First-principles data

| compound | system | functional | remark | optical ionization energy (vertical) for electron detrapping from charge -2 [eV] | vertical emission energy for recombination of a valence band hole with the defect in charge state -2 [eV] |
|---|---|---|---|---|---|
| sapphire (aluminium oxide) | substitutional tungsten impurity at the aluminum site (WAl), total magnetic moment 2 μB for q = -1 and 1 μB for q = -2 | DD-r2SCAN | one charge is never the lowest (negative U); a lower state was found; such values missed their lab check | 3.50 | 6.65 |